DFT results

Ca₂PdP₂ [C2/m]
functional: r2SCAN meta-GGA
plasma frequency: 1.74 eV
rms Fermi velocity: 3.18 ×10⁵ m/s
resistivity times mean free path: 64.9 ×10⁻¹⁶ Ω m²
lowest plasma frequency: 1.28 eV
highest plasma frequency: 2.01 eV
resistivity times mean free path along best axis: 54.5 ×10⁻¹⁶ Ω m²

Ca2HfNbN4 [P2/m]
functional: r2SCAN meta-GGA
plasma frequency: 4.13 eV
rms Fermi velocity: 6.07 ×10⁵ m/s
resistivity times mean free path: 18.1 ×10⁻¹⁶ Ω m²
lowest plasma frequency: 3.68 eV
highest plasma frequency: 4.59 eV
resistivity times mean free path along best axis: 14.9 ×10⁻¹⁶ Ω m²